According to r2SCAN ΔSCF, a metal with a share of the trapped electrons at an O vacancy (charge 0) in amorphous InGaZnO4 (remark: not checked against measurements; a learned potential made the glass; some sites may ionize in a larger cell; some sites include a lasting rearrangement of the glass) has an average In 3d binding energy shift for 50 sites occupied by In, with respect to the In average in the defect-free film of -0.34 eV, an In 3d binding energy minus its mean value in the defect-free film (minimum over 50 In sites) of -0.92 eV, a XPS binding-energy shift of In 3d from the indium average in the defect-free film (highest value among 50 sites where the probed atom is In) of 0.17 eV, a 1-standard-deviation spread of the In 3d XPS chemical shift over the 50 sites at which that atom is indium of 0.26 eV, an In 3d ⟨ΔE<sub>b</sub>⟩ over the 12 sites with bonds to 3 O (zero at the mean In binding energy of the film without defects) of -0.23 eV and an In 3d ⟨ΔE<sub>b</sub>⟩ over the 29 sites with bonds to 4 O (zero at the mean In binding energy of the film without defects) of -0.38 eV.